Computed values

* α-cristobalite SiO$_{2}$(101) surface with 4.9 single silanols/nm², etch step (*O)3Sn(OH) + HF(g) + H2O(g) → (*O)3SnF + H2O(g) + H2O(g) (HF replacing OH, with H2O as the proton's relay; Sn in place of the reacting Si atom), computational cell spanning 1.63 nm² in the surface plane: RPBE//r2SCAN+rVV10 (remark: r2SCAN+rVV10 missed its lab check on barriers; a barrierless path may exist; a higher saddle may lie on the way; the saddle covers only a later part of the step) transition-state energy (relative to the separated reactants) -0.62 eV
* amorphous Al$_{2}$O$_{3}$ surface with an OH density of 7.2 nm⁻², reaction O-H* + HfCp2Me2 → O-Hf(C5H5)Me2* + CpH (HfCp2Me2 = bis(cyclopentadienyl)dimethylhafnium), cell footprint 1.11 nm²: r2SCAN+rVV10 (remark: this method missed its lab check on barriers; a lower path may exist; one patch of a glass that a learned potential made; the slab has a lower form) transition-state energy (relative to the separated reactants) -0.19 eV